Simulation summary

With TASK on r2SCAN geometries, we obtain for ZnTe (F-43m) with N replacing 3.12% of the Te atoms (5.6×10²⁰ cm⁻³) (periodic dopant array, charge state q = 0, cell fixed to the undoped r2SCAN+rVV10 lattice, no SOC) (remark: not checked against measurements) a hole–dopant scattering potential (rms matrix element × cell volume) for states 0.52 Å⁻¹ apart and 0.21 eV from the band edge of 67 eV Å³.
Calculations on N-doped ZnSe (F-43m, 6.25% of Se sites substituted, 1.4×10²¹ cm⁻³) (periodic neutral impurities, r2SCAN lattice of the undoped host, spin-orbit coupling neglected) with LAK on r2SCAN geometries (remark: not checked against measurements) yield a hole–dopant scattering potential (rms matrix element × cell volume) for states 0.78 Å⁻¹ apart and 0.21 eV from the band edge of 2 eV Å³.
Calculations on GaSb (F-43m) with Be on 6.25% of the Ga sites (1.1×10²¹ cm⁻³) (periodic array of neutral dopants, at the undoped r2SCAN+rVV10 lattice, no spin-orbit coupling) with LAK on r2SCAN geometries (remark: not checked against measurements) yield a hole–dopant scattering potential (rms matrix element × cell volume) for states 0.73 Å⁻¹ apart and 0.32 eV from the band edge of 17 eV Å³.
Calculations on InAlP2 (P-4m2) doped with magnesium to 6.8×10²⁰ cm⁻³ (6.25% of the aluminum sites) (chemically ordered alloy, periodic neutral impurities, r2SCAN lattice of the undoped host, spin-orbit coupling neglected) with TASK on r2SCAN geometries (remark: not checked against measurements) yield a hole–dopant scattering potential (rms matrix element × cell volume) for states 0.55 Å⁻¹ apart and 0.19 eV from the band edge of 39 eV Å³.